1. RuO$_{2}$(a) → RuO(a) + O(a) on the Ru(10$\bar{1}$1) facet: RPBE//rev-vdW-DF2 (remark: this method puts whole depositions too far uphill) reaction energy (each species adsorbed separately) -0.18 eV
2. Al(N(CH$_{3}$)$_{2}$)2Cl* → Al(N(CH$_{3}$)$_{2}$)2* + Cl* on the Al-terminated Al$_{3}$Ta(110) surface: r²SCAN+rVV10//rev-vdW-DF2 (remark: this method puts whole depositions too far uphill) reaction energy (each species adsorbed separately) 0.75 eV
3. OH-terminated amorphous SiO$_{2}$ (4.1 OH nm⁻²), reaction O-H* + Ru(C6H6)(chd) → O-Ru(chd)(C6H6·H)* (Ru(C6H6)(chd) = (benzene)(1,3-cyclohexadiene)ruthenium), 1.45 nm² supercell: ωB97M-V//r²SCAN+rVV10 (remark: not checked against measurements; one patch of a glass that a learned potential made; the slab has a lower form) reaction energy (from the separated reactants to the adsorbed products) -0.15 eV
4. cyclo[CH$_{2}$CH$_{2}$CH$_{2}$CHCH]* → cyclo[CH$_{2}$CH$_{2}$CHCHCH]* + H* on Si-terminated RhSi(011) (MnP type, b < a < c): RPBE//rev-vdW-DF2 (remark: not checked against measurements) reaction energy (each species adsorbed separately) 0.15 eV